Computed values

Crystal & System & Method & Remark & Result \\
\hline
Ru(C2H4) adsorbed on Ru(10-11) & - & RPBE//rev-vdW-DF2 & the same calculation in rev-vdW-DF2 missed its lab check & formation energy relative to Ru(s), CH$_{4}$(g) and H$_{2}$(g) 2.10 eV \\
SiN(CH$_{3}$)$_{2}$/Mo(110) adsorption system & - & optB88-vdW//rev-vdW-DF2 & the same calculation in rev-vdW-DF2 missed its lab check & formation energy ΔE$_{f}$ with respect to gaseous CH$_{4}$, NH$_{3}$, SiH$_{4}$ and H$_{2}$ -0.23 eV \\
substitutional F at the O site in amorphous InGaZnO$_{4}$ & at an O site originally bonded to Ga at 1.83 Å, In at 2.11 Å, In at 2.18 Å, In at 2.27 Å, Fermi level at the conduction band minimum, against ½F2 and ½O2 & HISS & a learned potential made the glass; not checked against measurements; one site in one model & defect formation energy, q = +1 -0.17 eV \\